v2-sregTM predicts that bismuth on the silicon site (BiSi) in rhombohedral Al<sub>3</sub>Co<sub>3</sub>Si in R-3m (1/4 substitution) (remark: doubtful) has a net spin moment of the cell of 5.319 μB.
PBEsol+D3(BJ) predicts that tin on the antimony site (SnSb) in hexagonal CuBaSb in P6<sub>3</sub>/mmc (1/8 substitution) (remark: doubtful) has a net spin moment of the cell of 0.307 μB and a largest spin moment on one atom of 0.064 μB.
PBEsol predicts that bismuth on the silver site (BiAg) in chalcopyrite silver gallium disulfide (25% Bi doping) (remark: doubtful) has a net spin moment of the cell of 0.298 μB and a largest spin moment on one atom of 0.080 μB.
r2SCAN gives bismuth on the selenium site (BiSe) (site 3 of 3) in monoclinic MoW<sub>3</sub>Se<sub>3</sub>Te<sub>5</sub> in Cm (1/6 substitution) (remark: doubtful: the moment doesn't fit the electron count, so bands are partly filled on this k-mesh) a net spin moment of the cell of 0.735 μB and a largest spin moment on one atom of 0.202 μB.
r2SCAN predicts that rhodium on the tin site (RhSn) in rutile tin(IV) oxide (1/16 substitution) has a net spin moment of the cell of 1 μB and a largest spin moment on one atom of 0.586 μB.
WC predicts that I substituting for Te in Al2Se2Te in I41md (1 in 8) has a net spin moment of the cell of 1 μB and a largest spin moment on one atom of 0.104 μB.
mBEEF predicts that a neutral missing antimony atom (VSb) in rhombohedral Cu<sub>3</sub>K<sub>2</sub>CsSb<sub>2</sub> in R-3m (32-atom host supercell) (remark: doubtful) has a net spin moment of the cell of 0.999 μB.
r2SCAN+rVV10 predicts that a neutral missing rubidium atom (VRb) in trigonal MnNaRb<sub>2</sub>H<sub>6</sub> in P-3m1 (60-atom host supercell) has a net spin moment of the cell of 13 μB.
BLYP gives a neutral N vacancy (3-fold site) in HPN2 in P212121 (32-atom cell) a net spin moment of the cell of 1 μB and a largest spin moment on one atom of 0.242 μB.
r2SCAN gives cobalt on the zinc site (CoZn) in zinc-blende ZnS (12.5% Co doping) a net spin moment of the cell of 3 μB and a largest spin moment on one atom of 2.434 μB.
LDA gives iodine on the selenium site (ISe) in tetragonal TiAg<sub>4</sub>Se<sub>4</sub> in I-4 (1/20 substitution) (remark: doubtful) a net spin moment of the cell of 0.000 μB and a largest spin moment on one atom of 0.000 μB.
r2SCAN+D3(BJ)-ATM predicts that C substituting for N (site 4 of 6) in AlB2N3 in Pm (1 in 36) (remark: doubtful: the cell isn't fully relaxed) has a net spin moment of the cell of 1 μB and a largest spin moment on one atom of 0.381 μB.
HSE06+D3(BJ) predicts that a neutral missing niobium atom (Va<sub>Nb</sub>) (site 2 of 2) in orthorhombic VMoNb<sub>2</sub>S<sub>8</sub> in Pmm2 (24-atom host supercell) has a net spin moment of the cell of 0.966 μB and a largest spin moment on one atom of 1.148 μB.
N12 gives nickel on the gold site (NiAu) (4-fold site) in tetragonal AuFrCl<sub>3</sub> in I4/mmm (1/8 substitution) a net spin moment of the cell of 0.988 μB and a largest spin moment on one atom of 0.574 μB.
r2SCAN gives Si substituting for Ga (4-fold site) in Ga4VO8 in C2/m (1 in 8) a net spin moment of the cell of 3 μB and a largest spin moment on one atom of 1.241 μB.
PBEsol gives P substituting for Se in PbB2Se4 in I422 (1 in 16) (remark: doubtful: the moment doesn't fit the electron count, so bands are partly filled on this k-mesh) a net spin moment of the cell of 0.629 μB and a largest spin moment on one atom of 0.116 μB.
r2SCAN gives iron on the aluminum site (FeAl) (site 1 of 2) in monoclinic calcium monoaluminate in P2<sub>1</sub>/m (1/8 substitution) a net spin moment of the cell of 5 μB and a largest spin moment on one atom of 3.996 μB.
HISS predicts that a neutral Rb vacancy in Rb2LiVBr6 in P-3m1 (30-atom cell) has a net spin moment of the cell of 5.093 μB and a largest spin moment on one atom of 1.911 μB.
r2SCAN predicts that Mn substituting for Li (12-fold site) in Li8PtO6 in R-3 (6.25% Mn) has a net spin moment of the cell of 4 μB and a largest spin moment on one atom of 3.293 μB.
rVV10 predicts that a neutral missing lead atom (VPb) in trigonal PbLa<sub>2</sub>Cl<sub>2</sub> in P-3m1 (30-atom host supercell) (remark: doubtful) has a net spin moment of the cell of 0.144 μB and a largest spin moment on one atom of 0.011 μB.
PBEsol gives ruthenium on the zinc site (RuZn) in zinc telluride (1/16 substitution) a net spin moment of the cell of 2 μB and a largest spin moment on one atom of 1.109 μB.
LDA gives Hf substituting for Y in Y2LuAlO6 in R-3 (1 in 8) a net spin moment of the cell of 0.999 μB and a largest spin moment on one atom of 0.281 μB.
LDA predicts that Zn substituting for Ga (site 1 of 2) in Sc3GaO6 in R-3 (1 in 4) has a net spin moment of the cell of 1 μB and a largest spin moment on one atom of 0.115 μB.
PBEsol predicts that a neutral zinc self-interstitial (Zn<sub>i</sub>) in trigonal Zn<sub>4</sub>Cd<sub>2</sub>S<sub>3</sub>Se<sub>3</sub> in P3m1 (48-atom host supercell) (remark: doubtful) has a net spin moment of the cell of 0.220 μB and a largest spin moment on one atom of 0.060 μB.